Simulation summary

MEAM (force field) gives the (010) surface plane of Co₂Fe₃Mn in Cmmm, #65 (17.9 Å film) a surface energy of 2.2 J/m².
DFT-HSE06 gives the (110) surface plane of InSn in I4₁/amd, #141 (5.1 Å film) (remark: doubtful: it includes the strain energy of another functional's geometry) a surface energy of 0.4 J/m².
PET-OMAD-S (machine-learned potential) predicts that the (010) surface plane of AgBiSn₂ in P2₁/m, #11 (13.0 Å film) has a surface energy of 0.5 J/m².
PET-OMat-S (machine-learned potential) gives the (110) surface of BaPdCuGa2 in P4/nmm (4.4 Å film) a surface energy of 0.6 J/m².